Relaxed structures from a DFT study of Ta substituting for Si at the (131) twin boundary in C54 TiSi2

They can include metastable forms and reference structures, such as a clean host or a free molecule. Learned potentials proposed many of the starting structures, and made any amorphous part.

A periodic cell (Si95TaTi48), relaxed in r2SCAN with the first 24 atoms held:
144
Lattice="6.2638 7.4844 0 -3.5063 7.4844 0 0 0 27.4326" pbc="T T T"
Ti 1.402 2.964 0.413
Si 0.336 5.353 0.404
Si -0.906 8.06 0.448
Si 3.979 8.061 0.448
Ti 2.78 10.448 0.413
Si 1.715 12.837 0.404
Si 0.205 0.773 0.925
Si 1.583 8.257 0.925
Ti -2.142 5.871 0.962
Ti 2.743 5.87 0.962
Si -1.057 3.393 1.124
Si 0.322 10.877 1.124
Si 1.327 4.375 25.55
Ti 0.109 6.912 25.626
Ti 4.994 6.912 25.626
Si 2.706 11.86 25.55
Si -0.995 9.371 25.68
Si 3.89 9.371 25.68
Si -2.344 6.435 25.895
Si 2.541 6.435 25.895
Si 0.037 1.687 26.008
Si 1.417 9.171 26.008
Ti -1.098 4.062 26.09
Ti 0.281 11.545 26.09
Ti 0.263 6.974 2.618
Ti 5.149 6.974 2.619
Si 1.463 4.502 2.726
Si -0.911 9.432 2.664
Si 3.974 9.432 2.663
Si 2.845 11.987 2.729
Ti 0.164 2.378 3.217
Si -0.98 4.836 3.216
Si 3.903 4.836 3.214
Ti 1.543 9.863 3.214
Si -2.182 7.37 3.279
Si 2.702 7.37 3.276
Si 1.456 5.997 4.945
Ti 2.63 3.522 4.971
Si 0.304 8.526 4.992
Si 5.187 8.525 4.993
Ti 4.011 11.009 4.974
Si 2.836 13.484 4.951
Si 0.191 3.911 5.544
Ti -0.984 6.394 5.514
Ti 3.898 6.392 5.506
Si -2.142 8.862 5.482
Si 2.745 8.866 5.477
Si 1.569 11.396 5.54
Si -1.064 2.515 7.194
Ti -3.398 7.528 7.24
Ti 1.485 7.522 7.219
Si 0.313 9.993 7.187
Si 2.651 5.045 7.257
Si -2.232 5.056 7.274
Ti 1.377 2.909 7.79
Si 0.212 5.401 7.768
Si -0.954 7.916 7.83
Si 3.922 7.92 7.821
Ti 2.756 10.4 7.785
Si 1.584 12.887 7.762
Si 0.118 1.571 9.526
Ti -1.05 4.051 9.489
Si -2.215 6.524 9.497
Si 2.663 6.515 9.459
Si 1.489 9.051 9.506
Ti 0.32 11.546 9.491
Si -0.95 9.424 10.039
Si 3.946 9.417 10.022
Si 1.391 4.447 10.113
Ti 5.117 6.924 10.112
Si 2.779 11.912 10.082
Ti 0.217 6.928 10.154
Ti 2.742 8.023 11.721
Si 1.481 10.577 11.717
Si 0.075 3.091 11.753
Si 3.884 5.524 11.79
Ti -2.142 8.064 11.799
Si -1.112 5.565 11.916
Si 1.308 5.842 12.225
Si 5.187 8.49 12.31
Si 0.325 8.586 12.291
Ti 2.503 3.447 12.389
Ti 3.878 10.869 12.398
Si 2.771 13.317 12.368
Si 0.864 2.024 14.012
Si 2.267 9.187 14.001
Ti -0.03 4.529 14.103
Ta 3.025 6.365 14.092
Si -1.512 6.93 14.114
Ti 1.392 11.815 14.096
Ti 4.736 9 14.774
Ti -0.187 9.111 14.76
Si 2.236 14.116 14.769
Si 2.387 3.945 14.896
Si 0.712 6.816 14.897
Si 3.807 11.475 14.879
Si -0.141 2.98 16.439
Si -1.265 5.532 16.356
Ti -2.497 7.972 16.362
Si 3.69 5.52 16.497
Ti 2.409 7.966 16.457
Si 1.245 10.418 16.48
Ti 1.198 5.136 16.921
Si -1.214 10.116 16.987
Si 3.688 10.101 16.976
Ti 2.579 12.542 16.992
Si -0.051 7.626 17.104
Si 4.888 7.594 17.074
Si -0.094 1.493 18.698
Ti -1.275 3.959 18.713
Si -2.449 6.435 18.75
Si 1.29 8.978 18.721
Ti 0.115 11.44 18.716
Si 2.452 6.431 18.755
Si 0.009 6.101 19.244
Si 1.175 3.588 19.3
Si 4.895 6.089 19.279
Ti -1.164 8.573 19.302
Ti 3.734 8.575 19.299
Si 2.555 11.055 19.321
Si 2.471 4.972 20.95
Si 3.845 12.464 20.946
Ti 1.291 7.446 20.996
Ti 6.18 7.455 20.999
Si 0.129 9.919 21.038
Si 5.012 9.928 21.032
Si 1.196 2.104 21.537
Si 2.579 9.578 21.541
Ti 0.03 4.583 21.563
Si -1.147 7.056 21.605
Si 3.74 7.053 21.607
Ti 1.41 12.06 21.576
Ti 2.486 3.454 23.255
Si 1.331 5.938 23.288
Si 0.139 8.457 23.258
Si 5.023 8.459 23.259
Ti 3.864 10.939 23.256
Si 2.712 13.426 23.288
Si 0.041 3.07 23.846
Si -1.096 5.586 23.784
Si 3.789 5.585 23.782
Si 1.42 10.552 23.849
Ti -2.296 8.082 23.874
Ti 2.588 8.08 23.876

A periodic cell (Si95TaTi48), relaxed in r2SCAN with the first 24 atoms held:
144
Lattice="6.2638 7.4844 0 -3.5063 7.4844 0 0 0 27.4326" pbc="T T T"
Ti 1.402 2.964 0.413
Si 0.336 5.353 0.404
Si -0.906 8.06 0.448
Si 3.979 8.061 0.448
Ti 2.78 10.448 0.413
Si 1.715 12.837 0.404
Si 0.205 0.773 0.925
Si 1.583 8.257 0.925
Ti -2.142 5.871 0.962
Ti 2.743 5.87 0.962
Si -1.057 3.393 1.124
Si 0.322 10.877 1.124
Si 1.327 4.375 25.55
Ti 0.109 6.912 25.626
Ti 4.994 6.912 25.626
Si 2.706 11.86 25.55
Si -0.995 9.371 25.68
Si 3.89 9.371 25.68
Si -2.344 6.435 25.895
Si 2.541 6.435 25.895
Si 0.037 1.687 26.008
Si 1.417 9.171 26.008
Ti -1.098 4.062 26.09
Ti 0.281 11.545 26.09
Ti 0.282 6.974 2.621
Ti 5.167 6.973 2.62
Si 1.482 4.501 2.73
Si -0.894 9.431 2.666
Si 3.992 9.43 2.667
Si 2.861 11.984 2.729
Ti 0.183 2.379 3.213
Si -0.961 4.837 3.211
Si 3.925 4.838 3.212
Ti 1.561 9.862 3.211
Si -2.163 7.37 3.275
Si 2.722 7.369 3.275
Ti 2.669 3.521 4.97
Si 1.492 5.998 4.951
Si 0.341 8.522 4.991
Si 5.224 8.527 4.994
Ti 4.047 11.01 4.975
Si 2.871 13.487 4.954
Si 0.231 3.91 5.537
Ti -0.948 6.395 5.507
Ti 3.936 6.398 5.506
Si -2.1 8.868 5.477
Si 2.785 8.87 5.481
Si 1.606 11.396 5.537
Si -1.006 2.513 7.195
Ti -3.34 7.532 7.228
Ti 1.543 7.522 7.23
Si 0.367 9.987 7.187
Si -2.173 5.054 7.269
Si 2.706 5.056 7.26
Ti 1.44 2.924 7.795
Si 0.274 5.407 7.773
Si -0.898 7.904 7.832
Si 3.984 7.916 7.825
Ti 2.812 10.402 7.782
Si 1.647 12.896 7.755
Ti 0.397 11.51 9.444
Si 0.204 1.583 9.521
Ti -0.982 4.06 9.483
Si -2.152 6.525 9.5
Si 1.57 9.034 9.518
Si 2.737 6.527 9.556
Si -0.858 9.399 10.027
Si 4.041 9.427 9.995
Si 1.468 4.468 10.127
Ti 0.267 6.908 10.139
Ti 5.208 6.949 10.112
Si 2.842 11.927 10.082
Si 3.945 5.485 11.699
Si 1.539 10.555 11.689
Si 0.14 3.214 11.783
Ti -2.027 8.056 11.809
Ti 2.925 8.107 11.767
Si -1.022 5.554 11.952
Ti 2.606 3.32 12.335
Si 0.488 8.445 12.323
Si 5.342 8.564 12.288
Si 2.794 13.32 12.335
Ti 3.912 10.883 12.373
Ta 1.598 5.841 12.567
Si 0.869 1.986 14.035
Si 2.24 9.48 14.014
Ti 1.227 11.976 14.073
Ti -0.184 4.431 14.185
Si -1.396 6.863 14.157
Si 3.355 6.943 14.168
Ti -0.175 9.06 14.748
Si 2.356 14.149 14.701
Si 2.269 4.097 14.785
Ti 4.707 9.055 14.751
Si 0.955 6.62 14.916
Si 3.651 11.489 14.865
Si -1.333 5.505 16.394
Si 3.535 5.511 16.367
Ti -2.531 7.956 16.375
Ti 2.366 7.991 16.435
Si 1.174 10.448 16.442
Si -0.205 2.935 16.479
Ti 1.097 5.064 17.024
Si -1.26 10.095 16.971
Si 3.628 10.123 16.979
Ti 2.472 12.578 16.962
Si -0.084 7.579 17.089
Si 4.813 7.567 17.06
Si -0.15 1.474 18.697
Ti -1.324 3.947 18.729
Si -2.499 6.425 18.744
Si 2.392 6.433 18.749
Si 1.226 8.979 18.703
Ti 0.05 11.441 18.708
Si 1.122 3.563 19.32
Si -0.048 6.094 19.264
Si 4.842 6.099 19.251
Ti -1.212 8.571 19.294
Ti 3.674 8.577 19.286
Si 2.495 11.061 19.309
Si 2.428 4.976 20.945
Si 3.808 12.463 20.945
Ti 6.14 7.445 20.997
Ti 1.255 7.452 20.996
Si 0.09 9.923 21.026
Si 4.974 9.915 21.03
Si 1.163 2.094 21.542
Si 2.542 9.587 21.537
Ti -0.008 4.576 21.573
Si -1.183 7.055 21.606
Si 3.702 7.057 21.602
Ti 1.371 12.065 21.569
Ti 2.467 3.453 23.252
Si 1.313 5.937 23.283
Si 0.119 8.457 23.255
Si 5.003 8.456 23.255
Ti 3.846 10.937 23.253
Si 2.691 13.422 23.285
Si 0.024 3.067 23.849
Si -1.113 5.585 23.785
Si 3.771 5.587 23.783
Si 1.403 10.552 23.847
Ti -2.315 8.08 23.878
Ti 2.57 8.081 23.878

A periodic cell (Si95TaTi48), relaxed in r2SCAN with the first 24 atoms held:
144
Lattice="6.2638 7.4844 0 -3.5063 7.4844 0 0 0 27.4326" pbc="T T T"
Ti 1.402 2.964 0.413
Si 0.336 5.353 0.404
Si -0.906 8.06 0.448
Si 3.979 8.061 0.448
Ti 2.78 10.448 0.413
Si 1.715 12.837 0.404
Si 0.205 0.773 0.925
Si 1.583 8.257 0.925
Ti -2.142 5.871 0.962
Ti 2.743 5.87 0.962
Si -1.057 3.393 1.124
Si 0.322 10.877 1.124
Si 1.327 4.375 25.55
Ti 0.109 6.912 25.626
Ti 4.994 6.912 25.626
Si 2.706 11.86 25.55
Si -0.995 9.371 25.68
Si 3.89 9.371 25.68
Si -2.344 6.435 25.895
Si 2.541 6.435 25.895
Si 0.037 1.687 26.008
Si 1.417 9.171 26.008
Ti -1.098 4.062 26.09
Ti 0.281 11.545 26.09
Ti 0.24 6.956 2.616
Ti 5.125 6.957 2.615
Si 1.441 4.484 2.723
Si -0.935 9.415 2.658
Si 3.951 9.415 2.658
Si 2.82 11.967 2.722
Ti 0.137 2.355 3.229
Si -1.01 4.814 3.231
Si 3.875 4.812 3.229
Ti 1.516 9.839 3.227
Si -2.21 7.348 3.292
Si 2.675 7.346 3.291
Ti 2.579 3.481 4.976
Si 1.403 5.956 4.954
Si 0.249 8.484 4.996
Si 5.136 8.483 4.997
Ti 3.959 10.965 4.977
Si 2.782 13.442 4.954
Ti -1.041 6.345 5.53
Ti 3.843 6.345 5.528
Si -2.198 8.818 5.501
Si 2.687 8.816 5.499
Si 0.137 3.863 5.562
Si 1.515 11.348 5.56
Si -1.145 2.449 7.205
Ti -3.477 7.461 7.247
Ti 1.407 7.464 7.248
Si 0.229 9.934 7.203
Si -2.311 4.981 7.277
Si 2.572 4.991 7.279
Ti 1.293 2.846 7.824
Si 0.123 5.33 7.796
Ti 2.672 10.322 7.812
Si 1.505 12.807 7.775
Si -1.039 7.852 7.854
Si 3.848 7.851 7.853
Ti -1.15 3.956 9.52
Si -2.318 6.44 9.5
Si 2.557 6.438 9.509
Si 1.386 8.971 9.548
Ti 0.223 11.454 9.501
Si 0.007 1.477 9.552
Si 1.288 4.331 10.13
Ti 0.118 6.832 10.133
Ti 4.997 6.822 10.102
Si -1.069 9.322 10.06
Si 3.824 9.31 10.061
Si 2.667 11.827 10.087
Si 1.385 10.521 11.818
Si 0.008 2.95 11.863
Si -1.153 5.491 11.884
Si 3.696 5.535 11.895
Ti -2.295 7.945 11.861
Ti 2.571 8.002 11.873
Si 0.143 8.477 12.201
Si 2.651 13.232 12.192
Si 1.302 5.748 12.269
Si 5.04 8.325 12.297
Ti 2.424 3.36 12.408
Ti 3.825 10.851 12.368
Ti -0.026 4.492 14.123
Si 3.689 6.934 14.111
Si -1.071 6.972 14.059
Si 2.411 9.611 14.12
Ti 1.298 11.983 14.076
Si 1.036 1.99 14.163
Si 1.238 6.723 14.619
Ta 2.756 14.25 14.617
Ti 0.068 9.154 14.728
Ti 4.86 9.202 14.744
Si 2.407 4.113 14.847
Si 3.754 11.624 14.848
Si 3.734 5.583 16.333
Si -1.225 5.653 16.32
Ti 2.539 8.047 16.344
Si -0.029 3.038 16.489
Ti -2.273 8.126 16.477
Si 1.342 10.523 16.47
Ti 1.245 5.179 16.942
Si 5.018 7.627 16.974
Si 0.136 7.659 17.028
Si -1.068 10.242 16.982
Si 3.79 10.199 16.955
Ti 2.636 12.629 17.023
Si -0.022 1.559 18.698
Ti -1.196 4.037 18.708
Si 2.52 6.494 18.739
Si 1.375 9.033 18.707
Ti 0.197 11.519 18.73
Si -2.354 6.508 18.77
Si 0.088 6.169 19.227
Si 4.967 6.184 19.227
Si 1.248 3.646 19.298
Ti 3.808 8.629 19.26
Ti -1.072 8.65 19.26
Si 2.636 11.118 19.304
Si 2.52 5.029 20.942
Si 3.898 12.508 20.949
Ti 1.347 7.495 20.993
Ti 6.226 7.499 21
Si 0.181 9.969 21.032
Si 5.058 9.97 21.028
Si 1.242 2.141 21.518
Si 2.623 9.618 21.533
Ti 0.079 4.623 21.556
Si -1.097 7.101 21.585
Si 3.789 7.1 21.59
Ti 1.46 12.105 21.556
Ti 2.511 3.48 23.25
Si 1.358 5.967 23.286
Si 0.163 8.484 23.254
Si 5.048 8.485 23.256
Ti 3.89 10.964 23.255
Si 2.737 13.449 23.29
Si 0.065 3.087 23.838
Si -1.074 5.605 23.772
Si 3.809 5.605 23.774
Si 1.442 10.572 23.84
Ti -2.273 8.1 23.866
Ti 2.611 8.1 23.868

A periodic cell (Si95TaTi48), relaxed in r2SCAN with the first 24 atoms held:
144
Lattice="6.2638 7.4844 0 -3.5063 7.4844 0 0 0 27.4326" pbc="T T T"
Ti 1.402 2.964 0.413
Si 0.336 5.353 0.404
Si -0.906 8.06 0.448
Si 3.979 8.061 0.448
Ti 2.78 10.448 0.413
Si 1.715 12.837 0.404
Si 0.205 0.773 0.925
Si 1.583 8.257 0.925
Ti -2.142 5.871 0.962
Ti 2.743 5.87 0.962
Si -1.057 3.393 1.124
Si 0.322 10.877 1.124
Si 1.327 4.375 25.55
Ti 0.109 6.912 25.626
Ti 4.994 6.912 25.626
Si 2.706 11.86 25.55
Si -0.995 9.371 25.68
Si 3.89 9.371 25.68
Si -2.344 6.435 25.895
Si 2.541 6.435 25.895
Si 0.037 1.687 26.008
Si 1.417 9.171 26.008
Ti -1.098 4.062 26.09
Ti 0.281 11.545 26.09
Ti 0.259 6.972 2.621
Ti 5.143 6.972 2.621
Si 1.461 4.5 2.73
Si -0.916 9.431 2.665
Si 3.968 9.431 2.666
Si 2.838 11.985 2.728
Ti 0.157 2.375 3.222
Si -0.987 4.832 3.219
Si 3.898 4.833 3.225
Ti 1.536 9.86 3.225
Si -2.189 7.368 3.284
Si 2.697 7.367 3.287
Si 2.821 13.475 4.949
Ti 2.621 3.52 4.985
Si 1.445 5.995 4.958
Si 0.291 8.521 5.003
Si 5.174 8.52 4.998
Ti 3.999 11.001 4.975
Ti -1 6.384 5.517
Ti 3.886 6.388 5.527
Si -2.154 8.857 5.486
Si 2.729 8.859 5.496
Si 0.177 3.905 5.551
Si 1.56 11.388 5.559
Si -1.09 2.503 7.194
Ti -3.415 7.512 7.239
Ti 1.469 7.517 7.25
Si 0.295 9.992 7.206
Si -2.256 5.033 7.264
Si 2.63 5.052 7.293
Ti 1.354 2.909 7.795
Si 0.181 5.389 7.779
Si -0.979 7.908 7.83
Si 3.914 7.912 7.846
Ti 2.736 10.385 7.817
Si 1.573 12.874 7.786
Si 0.077 1.563 9.531
Ti -1.073 4.018 9.518
Si -2.236 6.486 9.461
Si 2.652 6.536 9.516
Si 1.466 9.034 9.544
Ti 0.305 11.532 9.511
Si -0.971 9.416 10.001
Si 1.373 4.439 10.095
Si 3.904 9.378 10.063
Si 2.759 11.899 10.109
Ti 0.197 6.902 10.153
Ti 5.099 6.911 10.165
Ti -2.178 7.965 11.689
Si 0.136 3.062 11.756
Si 1.487 10.611 11.816
Si -1.087 5.573 11.941
Si 3.796 5.601 11.935
Ti 2.709 8.073 11.907
Si 0.238 8.59 12.194
Ti 2.553 3.451 12.312
Si 1.382 5.806 12.303
Si 5.206 8.465 12.336
Si 2.757 13.252 12.299
Ti 3.913 10.879 12.396
Ta 0.936 1.83 14.043
Ti -0.052 4.519 14.116
Si -1.256 6.965 14.131
Si 2.358 9.635 14.096
Ti 1.347 12.038 14.121
Si 3.585 6.864 14.16
Si 2.5 14.272 14.65
Si 1.13 6.685 14.68
Ti 0.058 9.1 14.748
Si 2.4 4.017 14.81
Ti 4.692 9.072 14.778
Si 3.772 11.56 14.858
Ti 2.46 8.002 16.347
Si -0.075 2.941 16.378
Si -1.22 5.53 16.355
Si 3.628 5.506 16.367
Ti -2.417 7.922 16.475
Si 1.277 10.504 16.471
Si -1.168 10.111 16.916
Ti 2.582 12.63 16.949
Ti 1.198 5.092 16.965
Si 0.055 7.584 17.048
Si 3.723 10.152 16.968
Si 4.883 7.579 17.057
Si -0.085 1.51 18.68
Ti -1.236 3.969 18.711
Si 2.461 6.45 18.728
Si 1.309 8.992 18.693
Ti 0.125 11.451 18.713
Si -2.418 6.438 18.756
Si 0.029 6.106 19.241
Si 4.907 6.112 19.244
Si 1.195 3.581 19.306
Ti -1.135 8.589 19.261
Ti 3.745 8.591 19.279
Si 2.579 11.084 19.305
Si 2.48 4.987 20.935
Ti 1.306 7.459 20.988
Ti 6.189 7.456 20.993
Si 0.141 9.929 21.02
Si 5.026 9.93 21.025
Si 3.86 12.468 20.956
Si 1.21 2.104 21.523
Si 2.589 9.591 21.528
Ti 0.043 4.585 21.561
Si -1.134 7.065 21.591
Si 3.749 7.063 21.595
Ti 1.42 12.071 21.563
Ti 2.492 3.456 23.249
Si 1.34 5.945 23.28
Si 0.145 8.46 23.253
Si 5.028 8.463 23.253
Ti 3.871 10.942 23.252
Si 2.718 13.426 23.288
Si 0.048 3.071 23.842
Si -1.09 5.588 23.778
Si 3.793 5.588 23.779
Si 1.425 10.555 23.842
Ti -2.291 8.084 23.87
Ti 2.594 8.084 23.873

A periodic cell (Si95TaTi48), relaxed in r2SCAN with the first 24 atoms held:
144
Lattice="6.2638 7.4844 0 -3.5063 7.4844 0 0 0 27.4326" pbc="T T T"
Ti 1.402 2.964 0.413
Si 0.336 5.353 0.404
Si -0.906 8.06 0.448
Si 3.979 8.061 0.448
Ti 2.78 10.448 0.413
Si 1.715 12.837 0.404
Si 0.205 0.773 0.925
Si 1.583 8.257 0.925
Ti -2.142 5.871 0.962
Ti 2.743 5.87 0.962
Si -1.057 3.393 1.124
Si 0.322 10.877 1.124
Si 1.327 4.375 25.55
Ti 0.109 6.912 25.626
Ti 4.994 6.912 25.626
Si 2.706 11.86 25.55
Si -0.995 9.371 25.68
Si 3.89 9.371 25.68
Si -2.344 6.435 25.895
Si 2.541 6.435 25.895
Si 0.037 1.687 26.008
Si 1.417 9.171 26.008
Ti -1.098 4.062 26.09
Ti 0.281 11.545 26.09
Ti 0.238 6.967 2.619
Ti 5.124 6.968 2.619
Si 1.44 4.497 2.727
Si -0.935 9.426 2.661
Si 3.95 9.426 2.662
Si 2.819 11.98 2.726
Ti 0.136 2.369 3.23
Si -1.012 4.825 3.228
Si 3.874 4.824 3.227
Ti 1.515 9.853 3.23
Si -2.211 7.361 3.292
Si 2.674 7.361 3.291
Ti 2.578 3.507 4.981
Si 1.401 5.982 4.957
Si 0.247 8.511 5.002
Si 5.133 8.51 5.003
Ti 3.957 10.991 4.982
Si 2.78 13.467 4.958
Ti -1.043 6.373 5.532
Ti 3.841 6.372 5.528
Si -2.201 8.844 5.501
Si 2.685 8.842 5.498
Si 0.136 3.891 5.564
Si 1.515 11.375 5.561
Si -1.148 2.485 7.203
Si 0.229 9.969 7.2
Si -2.315 5.026 7.286
Si 2.57 5.026 7.284
Ti -3.477 7.499 7.256
Ti 1.405 7.498 7.254
Ti 1.29 2.883 7.826
Si 0.123 5.367 7.792
Ti 2.669 10.366 7.817
Si 1.5 12.852 7.786
Si -1.038 7.894 7.86
Si 3.846 7.889 7.853
Ti -1.154 4.01 9.518
Si -2.315 6.495 9.514
Si 2.565 6.493 9.514
Si 1.37 9.013 9.543
Ti 0.22 11.496 9.51
Si -0.007 1.526 9.552
Si 3.803 9.365 10.037
Si 1.29 4.402 10.113
Ti 0.121 6.872 10.136
Ti 5.002 6.868 10.126
Si -1.083 9.365 10.055
Si 2.666 11.883 10.096
Si 0.017 3.084 11.824
Si 1.388 10.575 11.809
Si -1.169 5.589 11.948
Si 3.707 5.589 11.94
Ti -2.278 8.056 11.935
Ti 2.604 8.059 11.894
Si 5.051 8.502 12.148
Si 0.171 8.517 12.159
Si 1.306 5.79 12.279
Ti 3.817 10.899 12.35
Si 2.675 13.267 12.25
Ti 2.436 3.417 12.38
Ti -0.054 4.506 14.092
Si -1.238 6.859 14.132
Si 3.601 6.888 14.141
Si 2.396 9.607 14.116
Ti 1.319 11.994 14.084
Si 1.034 2.139 14.199
Ti -0.005 9.069 14.636
Ti 4.847 9.071 14.626
Si 2.479 14.165 14.566
Si 1.142 6.667 14.651
Si 3.775 11.568 14.8
Si 2.421 4.017 14.898
Ti -2.471 7.896 16.236
Si -1.223 5.489 16.347
Ti 2.479 7.977 16.328
Si -0.127 2.979 16.365
Si 3.669 5.486 16.39
Si 1.313 10.506 16.399
Si 3.741 10.131 16.916
Ti 2.616 12.601 16.933
Ti 1.199 5.127 16.958
Si 0.006 7.551 17.006
Si 4.906 7.597 16.975
Ta -1.157 9.98 17.117
Si 0.018 1.482 18.596
Si 1.293 9.034 18.636
Ti -1.195 3.947 18.695
Si -2.379 6.394 18.738
Si 2.511 6.465 18.737
Ti 0.235 11.54 18.732
Si 0.079 6.1 19.21
Si 4.972 6.167 19.218
Ti 3.798 8.618 19.219
Si 1.286 3.594 19.323
Si 2.641 11.08 19.276
Ti -1.092 8.513 19.373
Si 2.528 5.02 20.941
Si 3.91 12.472 20.928
Ti 1.334 7.477 20.97
Ti 6.239 7.476 20.971
Si 5.062 9.925 21.02
Si 0.189 9.956 21.048
Si 1.244 2.125 21.528
Ti 0.086 4.585 21.543
Si 2.63 9.602 21.506
Si -1.096 7.049 21.621
Si 3.789 7.095 21.578
Ti 1.468 12.091 21.552
Si 5.052 8.47 23.248
Ti 3.892 10.944 23.242
Ti 2.512 3.471 23.254
Si 1.354 5.953 23.281
Si 0.165 8.471 23.255
Si 2.745 13.437 23.279
Si 0.066 3.074 23.842
Si -1.075 5.579 23.788
Si 3.811 5.599 23.768
Si 1.447 10.562 23.836
Ti -2.27 8.084 23.873
Ti 2.613 8.089 23.867

A periodic cell (Si95TaTi48), relaxed in r2SCAN with the first 24 atoms held:
144
Lattice="6.2638 7.4844 0 -3.5063 7.4844 0 0 0 27.4326" pbc="T T T"
Ti 1.402 2.964 0.413
Si 0.336 5.353 0.404
Si -0.906 8.06 0.448
Si 3.979 8.061 0.448
Ti 2.78 10.448 0.413
Si 1.715 12.837 0.404
Si 0.205 0.773 0.925
Si 1.583 8.257 0.925
Ti -2.142 5.871 0.962
Ti 2.743 5.87 0.962
Si -1.057 3.393 1.124
Si 0.322 10.877 1.124
Si 1.327 4.375 25.55
Ti 0.109 6.912 25.626
Ti 4.994 6.912 25.626
Si 2.706 11.86 25.55
Si -0.995 9.371 25.68
Si 3.89 9.371 25.68
Si -2.344 6.435 25.895
Si 2.541 6.435 25.895
Si 0.037 1.687 26.008
Si 1.417 9.171 26.008
Ti -1.098 4.062 26.09
Ti 0.281 11.545 26.09
Ti 0.246 6.969 2.62
Ti 5.13 6.969 2.621
Si 1.447 4.497 2.729
Si -0.928 9.427 2.663
Si 3.956 9.428 2.663
Si 2.826 11.982 2.728
Ti 0.144 2.37 3.229
Si -1.002 4.827 3.228
Si 3.882 4.826 3.228
Ti 1.522 9.855 3.231
Si -2.203 7.363 3.291
Si 2.683 7.363 3.292
Ti 2.594 3.511 4.985
Si 1.417 5.986 4.961
Si 0.263 8.513 5.005
Si 5.148 8.513 5.004
Ti 3.972 10.994 4.983
Si 2.795 13.469 4.96
Ti -1.028 6.375 5.53
Ti 3.857 6.376 5.532
Si -2.183 8.847 5.498
Si 2.7 8.849 5.503
Si 0.151 3.895 5.562
Si 1.531 11.379 5.566
Si -1.128 2.489 7.204
Si 0.255 9.972 7.206
Si -2.292 5.029 7.286
Si 2.593 5.032 7.292
Ti -3.455 7.504 7.254
Ti 1.431 7.503 7.258
Ti 1.314 2.888 7.817
Si 0.145 5.374 7.787
Ti 2.693 10.373 7.83
Si 1.527 12.859 7.793
Si -1.016 7.892 7.852
Si 3.872 7.896 7.86
Si 0.022 1.53 9.541
Ti -1.13 4.018 9.511
Si -2.288 6.502 9.517
Si 2.599 6.503 9.52
Ti 0.256 11.504 9.516
Si 1.403 9.011 9.552
Si -1.042 9.375 10.036
Si 1.319 4.413 10.101
Ti 0.15 6.874 10.143
Ti 5.035 6.876 10.148
Si 3.838 9.368 10.058
Si 2.701 11.9 10.123
Si 0.047 3.104 11.791
Si 1.434 10.569 11.808
Si -1.144 5.587 11.943
Ti 2.652 8.035 11.941
Ti -2.228 8.056 11.864
Si 3.753 5.576 11.952
Si 0.217 8.512 12.178
Si 5.118 8.532 12.171
Ti 2.475 3.394 12.335
Si 1.336 5.776 12.303
Si 2.717 13.3 12.318
Ti 3.856 10.896 12.368
Si 1.022 2.108 14.075
Ti -0.073 4.504 14.096
Si -1.254 6.912 14.13
Si 2.415 9.604 14.125
Ti 1.338 11.963 14.093
Si 3.662 6.867 14.185
Si 1.147 6.669 14.693
Ti 0.012 9.079 14.686
Ti 4.89 9.082 14.669
Si 2.367 4.08 14.76
Si 3.797 11.547 14.838
Si 2.494 14.134 14.772
Si -1.21 5.576 16.323
Ti -2.339 8.042 16.32
Si -0.073 2.982 16.405
Ti 2.509 8.036 16.355
Si 1.353 10.49 16.45
Ta 3.68 5.463 16.497
Ti 1.123 5.109 16.946
Si -1.105 10.227 16.93
Si 0.064 7.605 17.029
Si 5.013 7.656 17.01
Si 3.791 10.134 16.96
Ti 2.714 12.6 16.985
Si -0.032 1.51 18.677
Ti -1.213 3.99 18.691
Si 2.467 6.443 18.706
Si -2.377 6.499 18.737
Si 1.361 8.974 18.673
Ti 0.17 11.402 18.788
Si 0.052 6.135 19.229
Si 4.938 6.108 19.158
Si 1.208 3.6 19.308
Ti -1.09 8.625 19.25
Ti 3.796 8.589 19.266
Si 2.634 11.055 19.31
Si 2.495 5.01 20.936
Si 3.886 12.492 20.926
Ti 1.333 7.46 20.984
Ti 6.203 7.465 20.967
Si 0.167 9.923 21.044
Si 5.046 9.944 21.015
Si 1.227 2.112 21.518
Si 2.615 9.589 21.52
Ti 1.443 12.084 21.536
Ti 0.059 4.602 21.555
Si -1.115 7.088 21.592
Si 3.774 7.071 21.599
Ti 2.501 3.46 23.247
Si 5.043 8.468 23.248
Ti 3.882 10.948 23.245
Si 1.348 5.948 23.285
Si 0.157 8.462 23.265
Si 2.728 13.433 23.274
Si 0.056 3.075 23.84
Si -1.085 5.595 23.775
Si 3.804 5.59 23.77
Si 1.437 10.56 23.835
Ti -2.282 8.087 23.87
Ti 2.607 8.086 23.868
